DFT results

1. amorphous Al2SiO5, reaction Al-O + NH3 → Al-NH2 + H-O of one molecule with one Al-O bond, at one 1.8 Å bond picked as typical, with the attacked Al bonded to 4 O, and the leaving O to 3 Al at angles of 123° and 127° to the bond, in the product: r2SCAN+rVV10 (remark: a learned potential made the glass; other bonds change too; the attacked bond doesn't fully break) Bader charge of the attacked Al 2.51 e, Bader charge of the leaving O -1.57 e, Bader charge of the molecule's N -1.70 e, Bader charge of the transferred H 0.66 e